DFT results

| Formula | Symmetry | System | Theory | Workfunction [eV] |
|---|---|---|---|---|
| NbPt2Zn (001) surface | P4/mmm | Pt-terminated, with Nb beneath | r²SCAN | 4.49 |
| TbCu4Al8 (110) surface | I4/mmm | terminated by half a plane of Al, with 2 Al and 2 Cu beneath | r²SCAN | 4.37 |